DFT results

Formula  System  Method  Remark  Segregation energy of In from the film's middle, negative if favorable [eV per In]
a free-standing (001) film of 6 cation layers cut from monoclinic (P21/c) HfO2  2×1 cell, bare, doped with 2 In for Hf and 1 O vacancy per 53 Å² cell, dopants in the outermost cation layer  r2SCAN+rVV10  this method missed its lab check  -1.054
isolated slab with 6 metal-atom layers built from bulk ferroelectric Pca21 ZrO2 in the (001) orientation  polar c axis, 1×2 cell, 2 OH⁻ on the P+ face and 2 H⁺ on the P− face, 2 In_Zr + 1 V_O per 53 Å² cell, In in the outermost cation layer of the P− face  LDA on r2SCAN+rVV10 geometries  the same calculation in r2SCAN+rVV10 missed its lab check; includes a rearrangement of a face with the dopants in the middle  -0.525
isolated slab with 6 metal-atom layers built from bulk ferroelectric Pca21 Hf0.5Zr0.5O2 in the (001) orientation  P along c, Hf/Zr alternating planes, 1×2, +P face capped with 2 OH⁻ and −P face with 2 H⁺, 2×In_Hf and 1×V_O per 53 Å² cell, dopants in the topmost cation layer at the OH⁻-capped +P face  r2SCAN+rVV10  this method missed its lab check; includes a lasting rearrangement of the host; includes a rearrangement of a face with the dopants in the middle  -0.236